Simulation summary

PBE+D3(BJ) gives ordered InSe<sub>0.5</sub>S<sub>0.5</sub> (P-3m1, no. 164) (+1% (0001) biaxial strain, out-of-plane dimension fixed) a m<sub>e</sub>* of 0.09 m_e.
GGA-PBEsol predicts that BiGaO<sub>3</sub> (R-3, no. 148) has a m<sub>e</sub>* of 0.96 m_e.
GGA-PBEsol gives CsRbAg4I6 (Amm2) (+1.2% uniaxial strain along [010]) a m<sub>e</sub>* of 0.26 m_e.
GGA-PBE predicts that Sc2PbHfO6 (P4/mmm) has a m<sub>e</sub>* of 0.40 m_e.
mBJ gives Ba<sub>2</sub>HgB<sub>2</sub>O<sub>6</sub> (R-3m, no. 166) (at a pressure of 7.5 GPa) a m<sub>e</sub>* of 0.50 m_e.
revPBE predicts that a sheet of ZrPtS<sub>2</sub>Se<sub>2</sub> has a m<sub>e</sub>* of 0.50 m_e.
SCAN gives ordered WS<sub>0.5</sub>Se<sub>1.5</sub> (C2/m, no. 12) (remark: doubtful) a m<sub>e</sub>* of 0.50 m_e.
GGA-PBEsol predicts that CsSi (I4<sub>1</sub>/acd, no. 142) (+2.25% (100) biaxial strain, out-of-plane dimension fixed) has a m<sub>e</sub>* of 0.56 m_e.
GGA-PBEsol gives ordered Hf<sub>0.25</sub>Zr<sub>0.75</sub>O<sub>2</sub> (Cmmm, no. 65) a m<sub>e</sub>* of 0.79 m_e.
PBE+D3 predicts that AgCuCl2 (P-4m2) (remark: doubtful: it relaxed to a cell whose proportions differ from the given one's by over 8%) has a m<sub>e</sub>* of 0.32 m_e.
GGA-PBE predicts that Zr<sub>3</sub>Si<sub>3</sub>N<sub>8</sub> (Pm, no. 6) (remark: doubtful) has a m<sub>e</sub>* of 0.79 m_e.
PBE+D3 gives Li<sub>2</sub>MgSi<sub>2</sub>O<sub>6</sub> (R-3, no. 148) (at a pressure of 9 GPa) a m<sub>e</sub>* of 0.51 m_e.
GGA-PBE gives Cu<sub>2</sub>PbO<sub>2</sub> (C2/c, no. 15) a m<sub>e</sub>* of 0.43 m_e.
LDA predicts that ScIn2GaO6 (R3) (+1% uniaxial strain along [1-100]) has a m<sub>e</sub>* of 0.28 m_e.
GGA-PBEsol gives YLuSi<sub>2</sub>O<sub>7</sub> (C2/m, no. 12) a m<sub>e</sub>* of 0.48 m_e.
WC gives cubic K<sub>2</sub>Sn<sub>2</sub>O<sub>3</sub> ((111) plane strained biaxially by -0.8%) (remark: doubtful) a m<sub>e</sub>* of 0.69 m_e.
rVV10 gives Ge4SSeTe2 (Pm) (remark: doubtful) a m<sub>e</sub>* of 0.22 m_e.
LDA predicts that CsRbSnF<sub>6</sub> (P3m1, no. 156) (+2% (10-10) biaxial strain, out-of-plane dimension fixed) has a m<sub>e</sub>* of 0.67 m_e.
rev-vdW-DF2 predicts that ordered WSe<sub>1.5</sub>Te<sub>0.5</sub> (P3m1, no. 156) (at a pressure of 4 GPa) has a m<sub>e</sub>* of 0.42 m_e.
rev-vdW-DF2 gives T-phase BiFeO<sub>3</sub> ((001) plane strained biaxially by -0.8%) a m<sub>e</sub>* of 1.63 m_e.
r²SCAN gives a sheet of ordered In<sub>0.75</sub>Ga<sub>0.25</sub>S (biaxial in-plane strain ε = -1%) a m<sub>e</sub>* of 0.32 m_e.
GGA-PBE predicts that HfSnGe<sub>2</sub>O<sub>8</sub> (Cm, no. 8) (lattice parameters set to HfTiGe<sub>2</sub>O<sub>8</sub> values) has a m<sub>e</sub>* of 0.36 m_e.
rSCAN predicts that MnO2 (P42nm) (remark: doubtful) has a m<sub>e</sub>* of 1.24 m_e.
rev-vdW-DF2 gives CrMoO<sub>6</sub> (P2<sub>1</sub>/m, no. 11) ((001) plane strained biaxially by -1.5%) a m<sub>e</sub>* of 1.37 m_e.